First-principles data

a rearranged form of fluorinated α-Al2O3(1-102), with terminal F and bridging F, after adsorbing 6.6 HF per nm², 1.22 nm² cell | r²SCAN+rVV10 (remark: a rebuilt layer, which a real surface needn't reach) | VBM of the upper half of the slab vs. vacuum -7.81 eV | E_LUMO − E_vac for the upper half of the slab -1.49 eV
rearranged configuration of clean monoclinic ZrO2(001) after F-for-O substitution (0.9 O nm⁻², 2 F per O), 1.07 nm² cell | r²SCAN+rVV10 (remark: a rebuilt layer, which a real surface needn't reach) | VBM of the upper half of the slab vs. vacuum -7.86 eV | E_LUMO − E_vac for the upper half of the slab -3.35 eV